## Al(Hf) substitutional point defect at the 180° domain wall with (010) wall plane in FE orthorhombic Pca2_1 Hf0.5Zr0.5O2, with the tetragonal pattern reversed and the polar layers in register, which is locally Pbca, cations ordered in planes that alternate along c, charge -1, defect at (0, 0, 0) of the non-polar parent's cell, one defect per 53 Å² of wall
LDA on r2SCAN+rVV10 geometries results
remark: not checked against measurements; uncorrected for its images' field, which can attract the wall
defect–domain-wall binding energy (positive = attractive): 0.011 eV
magnitude of the energy change of the defect from one domain to the other: 0.003 eV

## amorphous In-Ga-Zn-O (In:Ga:Zn = 1:4:1), Ga atom (bonded to 4 O; 3.53 Å from the defect) at an O vacancy holding one H (charge +1; as H on metal; the missing O was bonded to 1 In and 2 Ga; nearest metals Ga at 1.9 Å, In at 2.5 Å, Ga at 2.9 Å, Ga at 2.9 Å and Ga at 3.3 Å)
HSE06 on r2SCAN geometries results
remark: such values missed their lab check; a learned potential made the glass
quadrupole interaction constant C_Q of the ⁷¹Ga nucleus: 21.8 MHz